gallium phosphide (P63mc, #186), I1-type BSF on (0001) | LDA on r2SCAN geometries (remark: not checked against measurements) | fault energy per unit area: -26.7 mJ/m²
InGaZnO4 in the amorphous phase, Zn atom (neighbours O at 1.90, 1.93, 1.98 and 2.03 Å; nearest metal Ga at 2.99 Å; 2.45 Å from the defect) at interstitial H (charge +1; as a hydroxyl; nearest metals Ga at 2.3 Å, Zn at 2.5 Å, Zn at 2.5 Å, In at 2.6 Å and Zn at 2.7 Å) | r2SCAN (remark: such values missed their lab check; a learned potential made the glass) | ⁶⁷Zn quadrupolar coupling constant C_Q: 20.7 MHz | electric field gradient asymmetry parameter: 0.34